First-principles data

HgO [P3221] by r2SCAN+rVV10 => bulk modulus divided by modulus of rigidity 2.81, P-wave velocity V_P 2.47 km s⁻¹, transverse sound velocity 1.21 km s⁻¹, average acoustic velocity 1.36 km s⁻¹, Debye temperature θ_D 161 K, minimum lattice thermal conductivity κ_min 0.43 W/m·K
La₄SbS₃ [Pmmm] by r2SCAN+rVV10 (remark: metallic, and in good metals electrons carry most of the heat) => bulk modulus divided by modulus of rigidity 1.86, P-wave velocity V_P 4.75 km s⁻¹, transverse sound velocity 2.66 km s⁻¹, average acoustic velocity 2.96 km s⁻¹, Debye temperature θ_D 291 K, minimum lattice thermal conductivity κ_min 0.61 W/m·K
Sr₂CaAu₆ [P6/mmm] by r²SCAN (remark: metallic, and in good metals electrons carry most of the heat) => bulk modulus divided by modulus of rigidity 3.48, P-wave velocity V_P 2.83 km s⁻¹, transverse sound velocity 1.29 km s⁻¹, average acoustic velocity 1.45 km s⁻¹, Debye temperature θ_D 149 K, minimum lattice thermal conductivity κ_min 0.36 W/m·K
FePd₈Au₂ [C2/m] by r²SCAN (remark: metallic, and in good metals electrons carry most of the heat) => bulk modulus divided by modulus of rigidity 3.40, P-wave velocity V_P 4.38 km s⁻¹, transverse sound velocity 2.01 km s⁻¹, average acoustic velocity 2.27 km s⁻¹, Debye temperature θ_D 273 K, minimum lattice thermal conductivity κ_min 0.76 W/m·K
C₁₀H₁₈Cu₂N₄O₁₀ [P-1] by r2SCAN+rVV10 => bulk modulus divided by modulus of rigidity 2.63, P-wave velocity V_P 4.36 km s⁻¹, transverse sound velocity 2.19 km s⁻¹, average acoustic velocity 2.46 km s⁻¹, Debye temperature θ_D 354 K, minimum lattice thermal conductivity κ_min 1.1 W/m·K
Sr2AgSn8 [P4/mmm] by r²SCAN (remark: metallic, and in good metals electrons carry most of the heat) => bulk modulus divided by modulus of rigidity 3.07, P-wave velocity V_P 3.16 km s⁻¹, transverse sound velocity 1.51 km s⁻¹, average acoustic velocity 1.69 km s⁻¹, Debye temperature θ_D 166 K, minimum lattice thermal conductivity κ_min 0.37 W/m·K
Na₂SiO₂(OH)₂·5H₂O [P2₁] by r2SCAN+rVV10 => bulk modulus divided by modulus of rigidity 2.20, P-wave velocity V_P 5.64 km s⁻¹, transverse sound velocity 3.00 km s⁻¹, average acoustic velocity 3.35 km s⁻¹, Debye temperature θ_D 493 K, minimum lattice thermal conductivity κ_min 1.6 W/m·K
Ba₂Cu₂O₃ [C2/m] by r²SCAN => bulk modulus divided by modulus of rigidity 2.90, P-wave velocity V_P 3.88 km s⁻¹, transverse sound velocity 1.88 km s⁻¹, average acoustic velocity 2.12 km s⁻¹, Debye temperature θ_D 228 K, minimum lattice thermal conductivity κ_min 0.56 W/m·K
D022-ScAl₃ by r²SCAN (remark: metallic, and in good metals electrons carry most of the heat) => bulk modulus divided by modulus of rigidity 1.23, P-wave velocity V_P 7.93 km s⁻¹, transverse sound velocity 4.96 km s⁻¹, average acoustic velocity 5.46 km s⁻¹, Debye temperature θ_D 625 K, minimum lattice thermal conductivity κ_min 1.5 W/m·K
C6H6N2O4 [Pc] by r2SCAN+rVV10 => bulk modulus divided by modulus of rigidity 2.29, P-wave velocity V_P 4.12 km s⁻¹, transverse sound velocity 2.16 km s⁻¹, average acoustic velocity 2.42 km s⁻¹, Debye temperature θ_D 349 K, minimum lattice thermal conductivity κ_min 1.1 W/m·K
Rb₂Al₂O(BO₃)₂ [P2₁/c] by r²SCAN => bulk modulus divided by modulus of rigidity 2.29, P-wave velocity V_P 4.46 km s⁻¹, transverse sound velocity 2.34 km s⁻¹, average acoustic velocity 2.62 km s⁻¹, Debye temperature θ_D 317 K, minimum lattice thermal conductivity κ_min 0.84 W/m·K
YRu₄P₃ [P4/mmm] by r²SCAN (remark: metallic, and in good metals electrons carry most of the heat) => bulk modulus divided by modulus of rigidity 2.10, P-wave velocity V_P 6.13 km s⁻¹, transverse sound velocity 3.31 km s⁻¹, average acoustic velocity 3.69 km s⁻¹, Debye temperature θ_D 445 K, minimum lattice thermal conductivity κ_min 1.2 W/m·K